First-principles data

1. Y6RhZn5(010) slab (Cmmm), 7.4 Å film: DFT-HSE06 work function 3.48 eV
2. CoNiGe2(010) slab (Pmn21), 5.3 Å film: AM05 work function 4.44 eV
3. CaGa4O7 (C2/c), Ga-site Hg (site 2 of 2), 1 in 8: DFT-r2SCAN energy of substitution 6.42 eV
4. layered perovskite NaLaTiO4(100) slab, 3.7 Å film: AM05 E_vac − E_VBM 5.53 eV
5. LaCoH6 (R-3m), La-site Ba, 1 in 4: DFT-HSE06 calculated width of the largest electronic gap close to EF 2.220 eV, calculated energy gap between occupied and unoccupied states 0.086 eV, net μ_spin per cell 1 μB, highest spin moment of any atom 0.286 μB
6. Ti3SiO8 (P2/m), Si-site Al, 1 in 4: DFT-r2SCAN energy of substitution 0.54 eV
7. Pt2Si (I4/mmm), Pt-site Ag, 1 in 16: DFT-r2SCAN unit-cell parameter a 3.934 Å, length of lattice vector c 6.045 Å, mean dopant–neighbour distance over the 10 closest atoms 2.731 Å, change in average atomic volume 0.949 %
8. Y4ScS4 (I4/m): DFT-r2SCAN unit-cell parameter a 8.515 Å, length of lattice vector c 5.487 Å, crystal density 4.414 g/cm3, mean distance to the closest neighbouring atom 2.656 Å, shortest interatomic contact 2.624 Å
9. YCuP(11-20) slab (P-6m2), 5.8 Å film: DFT-PBEsol γ_surf 1.64 J/m2
10. Pd7Cu5(100) slab (C2/m), 10.8 Å film: DFT-r2SCAN mean distance to the closest neighbouring atom 2.532 Å, film thickness measured between the outermost atomic centers 9.468 Å, shortest interatomic contact 2.482 Å
11. KScSe2 (R-3m): DFT-r2SCAN mean atomic volume 26.1 Å^3/atom
12. Mn2FeNi (I-4m2): SOGGA (remark: doubtful: it includes the strain energy of another functional's geometry) formation energy from the elements -0.04 eV atom⁻¹